Simulation summary

HSE06-D3(BJ)//r2SCAN+rVV10 predicts that the reaction Ru(EtCp)* + H2 → RuH* + EtCpH on hydroxylated monoclinic ZrO2(-111), with 4.5 bridging OH per nm², carrying the product of O-H* + Ru(EtCp)(dmpd) → O-Ru(EtCp)* + Hdmpd (1.33 nm² cell) (remark: not checked against measurements) has an overall energy change of reaction from isolated reactants to isolated products of 2.80 eV.

HSE06-D3(BJ)//r2SCAN+rVV10 predicts that the reaction MoCl5 → MoCl4* + Cl* at a full inhibitor layer of trimethoxy(propyl)silane (bound by Si(nPr)(OMe)3 + H* → SiC5H13O2* + CH4O; 1.6 per nm²) on amorphous Ta2O5 surface with an OH density of 4.7 nm⁻² (1.27 nm² cell) (remark: not checked against measurements; in the adsorbed product the ligand only bridges to the surface; one patch of a glass that a learned potential made; the slab has a lower form) has an energy of the adsorbed products relative to the separated reactants of -1.29 eV.